Simulation summary

Crystal; Case; Method; Remark; Defect transition level (+1/-1) above EV of In₀.₅Ga₀.₅As [eV]
interstitial H near the interface of Al2O3 on As-terminated In0.5Ga0.5As(001); 5.0 Å into the amorphous Al2O3 from interface 1, the upper As-terminated (001) face of In0.5Ga0.5As against Al2O3, bonded to 1 O at charge +1, bonded to 2 Al at charge -1; HISS; "one site in one model; its depth differs with its charge; the same calculation in HSE06 missed its lab check"; 0.09